La4H11F (space group #8) / HSE / average distance between F and its 9 nearest neighbours 2.594 Å / average distance between H and its 9 nearest neighbours 2.502 Å